Simulation summary

- H2_ad → 2 H_ad on Ru(0001) with a preadsorbed O layer of 7.9 atoms nm⁻², surface cell area 1.02 nm²: RPBE//rev-vdW-DF2 (remark: not checked against measurements) reaction energy with each species adsorbed separately -0.05 eV
- the reaction MoOCl4* + SiH3* → MoOCl3* + SiH3Cl* on Mo(110): rev-vdW-DF2 (remark: this method puts whole depositions too far uphill) reaction energy with each species adsorbed separately -0.07 eV
- methylated amorphous SiO2 with 2.8 Si-CH3/nm² and 1.4 OH/nm² (model of SiOCH), reaction [C4H12NSi]* + Ru(cymene)(chd) → [C4H12NSi]Ru(cymene)* + chd (Ru(cymene)(chd) = (1,3-cyclohexadiene)(p-cymene)ruthenium) at a full inhibitor layer of bis(dimethylamino)dimethylsilane (bound by SiMe2(NMe2)2 + H* → SiC4H12N* + C2H7N; 0.7 per nm²), 1.45 nm² supercell: optB88-vdW//r²SCAN+rVV10 (remark: not checked against measurements; one patch of a glass that a learned potential made; the slab may have a lower form) ΔE, separated reactants → separated products 1.93 eV
- the reaction Cu(CH3N(CH3)CH2C(CH3)O)* → Cu* + CH3N(CH3)CH2C(CH3)O* on Cu(111): rev-vdW-DF2 (remark: this method puts whole depositions too far uphill) reaction energy with each species adsorbed separately 0.63 eV